r2SCAN+U+rVV10 predicts that Tl2MnTeO6 in P-31c, no. 163 has a hole effective mass in the ab plane of 0.43 m₀ and a mh* along c of 0.49 m₀. r2SCAN+rVV10 predicts that Ba5In4Te4Se7 in Imm2 has a mh* along c of 0.43 m₀, a hole eff. mass (a direction) of 2.0 m₀ and an effective mass of holes in the b direction of 17 m₀.